First-principles data

When SnGeSi (space group P-3m1) (+1.5% biaxial strain in the (0001) plane) is calculated with HSEsol, the density of states within about 0.2 eV of the Fermi level is 0.018 states/eV per atom. When indium(I) selenide (In₂Se) (space group #164) (under biaxial strain of -1.5% in the (112̄0) plane) is calculated with r2SCAN meta-GGA, the lattice constant a is 4.099 Å, the lattice constant c is 5.469 Å, the density is 6.355 g/cm³, the mean distance to the nearest neighbour is 2.902 Å, the shortest distance from In to its first shell of neighbours is 2.902 Å and the longest distance from In to its first shell of neighbours is 3.143 Å. Measurements on unstrained In2Se (phase not stated) find a density of 6.17 g/cm³. When LiBSnO₄ (space group #82) is calculated with optPBE-vdW, the elastic constant C33 is 104.3 GPa, the elastic constant C44 is 49.43 GPa, the Poisson's ratio (Hill average) is 0.284, the longitudinal speed of sound in a polycrystal is 5.729 km/s, the transverse speed of sound in a polycrystal is 3.147 km/s and the elastic Debye temperature is 463.2 K. When LuO₃ (space group #63) (under biaxial strain of +1% in the (001) plane) is calculated with HSE06 hybrid DFT, the volume is 11.8 Å³ per atom. When PbGeSnSSe₂ (space group #38) is calculated with DFT (PBEsol), the formation energy is -0.37 eV per atom. We ran PBEsol on HSE06 bands with spin–orbit coupling on zinc blende gallium nitride (space group #216) (under biaxial strain of -1% in the (110) plane) and found that its electron mobility at 300 K (mean over directions) is 2063 cm²/(V s), its electron mobility at 300 K (in the strained plane, on average) is 2030 cm²/(V s), its electron mobility at 300 K (normal to the strained plane) is 2129 cm²/(V s), its hole mobility at 300 K (mean over directions) is 114.5 cm²/(V s), its hole mobility at 300 K (in the strained plane, on average) is 145.6 cm²/(V s) and its hole mobility at 300 K (normal to the strained plane) is 52.17 cm²/(V s). Experimentally, unstrained GaN (zincblende, F-43m) has a hole mobility of 350 cm²/(V s). Experimentally, unstrained GaN (β, F-43m) has an electron mobility of 760 cm²/(V s) (300 K, Hall mobility, relatively pure samples). When Sr₂CaMgO₄ (space group #119) is calculated with r2SCAN meta-GGA, the density is 4.333 g/cm³, the mean distance to the nearest neighbour is 2.270 Å, the lattice constant a is 4.933 Å, the lattice constant c is 9.562 Å, the mean distance from Ca to its 6 nearest neighbours is 2.422 Å and the mean distance from Mg to its 6 nearest neighbours is 2.347 Å. When Ag3CuAl4 (space group P4/mmm) is calculated with TM, the density of states within about 0.2 eV of the Fermi level is 0.365 states/eV per atom. We ran r2SCAN meta-GGA on Cd4SSeTe2 (space group R-3m) (at 1.5 GPa) and found that its lattice constant a is 4.082 Å, its lattice constant c is 40.33 Å, its density is 6.984 g/cm³, its mean distance to the nearest neighbour is 2.856 Å and its mean distance from the Cd site to its 6 nearest neighbours is 2.897 Å. When Zr2Sn (space group I4/mmm) is calculated with DFT (PBEsol), the volume is 21.8 Å³ per atom. When AgCuHgGeSe₄ (space group #82) (under biaxial strain of -0.5% in the (100) plane) is calculated with HSE06 hybrid DFT, the computed smallest direct gap is 0.411 eV. When Sr₂CuAgF₈ (space group #69) is calculated with HSEsol, the magnetic moment is 0.17 μB per atom.